DFT results

[a mean-field microkinetic model on RPBE//rev-vdW-DF2 (worse than guessing on published processes)] thermal atomic layer deposition of Mo on Mo(321) from Mo(CO)6 and O2, with Mo(CO)6 dosed first, doses: 10 Pa for 2 s then 100 Pa for 10 s, with 5 s purges (remark: this model missed its lab check; every site acts as a step edge in the model; the model has no sink for the precursor's carbon, so any that stays limits growth; saturation is unsure, as dense layers rebuild the surface; unlimited, CVD-like growth from an endless supply of gas, with solid Mo4O11 favoured): net Mo atom uptake per ALD cycle at 100 °C = 350 atoms/nm², net Mo atom uptake per ALD cycle at 200 °C = 140000 atoms/nm²